Compound & Symmetry & System & Theory & Remark & Formation energy [eV per atom] & experiment \\
\hline
Pt$_3$Ni$_4$ & C2/m & FM spin arrangement & PBEsol & doubtful: it includes the strain energy of another functional's geometry & 0.00 & - \\
fluorite TiO$_2$ & - & - & LDA & - & -3.24 & TiO2 (rutile, P42/mnm): formation enthalpy = -218 kcal/mol (298 K) \\